Simulation summary

Q: What does r2SCAN+SOC give for neutral gallium on the silver site (GaAg) in Mg₆Ag₂Ga (P3̄m1) (36-atom supercell)?
A: The DOS within ~0.4 eV of EF is 0.290 states/eV per atom.

Q: What does HSE06 give for a (100) slab of TiPt₃ (I4/mmm) (5.8-Å-thick slab)?
A: The DOS within ~0.2 eV of EF is 0.628 states/eV per atom.

Q: What does r2SCAN give for a (010) slab of ordered K₀.₅Na₀.₅C (Pnma) (5.4-Å-thick slab)?
A: The EA is 0.58 eV.

Task: estimate the HISS+SOC result for BiSbSe2Te (P21/m).
Answer: CBM effective mass 0.15 m_0

Task: estimate the PBEsol result for a (100) slab of SrRhGa (P4/nmm) (13.1-Å-thick slab).
Answer: WF 3.05 eV

Task: estimate the PBEsol+D3(BJ) result for beryllium at the aluminum position (BeAl) (site 1 of 3) in ordered Ga₀.₆₂₅Al₀.₃₇₅As₀.₈₇₅Sb₀.₁₂₅ (Pm) (site fraction 1/6) (remark: doubtful: it includes the strain energy of another functional's geometry).
Answer: energy of substitution 0.83 eV

Task: estimate the r2SCAN result for Hf4Ni2AsP (P-1).
Answer: calculated electronic band gap 0.00 eV

Q: What does PBEsol give for RbNa2Au3Sb2 (R-3m)?
A: The Hill-averaged shear modulus GH is 15.48 GPa, the modulus of elasticity (Hill average) is 39.25 GPa, the second-order elastic constant C11 is 48.60 GPa, the second-order elastic constant C12 is 23.03 GPa, the second-order elastic constant C13 is 18.48 GPa and the second-order elastic constant C33 is 39.06 GPa.